Calculated properties

r2SCAN, initial state alone gives Li$_3$Ti$_4$N$_9$ in C2/m, no. 12 (element: N) a site-averaged N 1s BE (initial-state approximation) of 395.71 eV and an initial-state ΔE$_B$ of N 1s (max − min over sites) of 5.38 eV.